Simulation summary

| crystal | space group | theory | result |
|---|---|---|---|
| Th5SiBi3 | P63/mcm | PBEsol | PBEsol orientation-averaged coefficient of linear thermal expansion α at room temperature in the full quasiharmonic approximation 10.0 ppm/°C; PBEsol thermal expansion mode cancellation ratio −α_neg/α_pos at room temperature 0.0 %; PBEsol thermal expansion mismatch with 8 × 10⁻⁶/K (average linear coefficient from 300 to 1000 K) 1.7 ppm/°C |
| Ni₃Ga₄Si₃ | No. 229 | PBEsol | PBEsol orientation-averaged coefficient of linear thermal expansion α at room temperature in the full quasiharmonic approximation 15.0 ppm/°C; PBEsol thermal expansion mode cancellation ratio −α_neg/α_pos at room temperature 0.0 % |